Calculations on a (001) film of IrPt (about 8 Å thick, with Rh for the outermost Ir) with TM yield an electron work function of 5.35 eV.
Calculations on BaFeN3 [C2/m, no. 12] with DFT-HSE06 yield a total magnetic moment per atom of 0.20 μ_B/atom.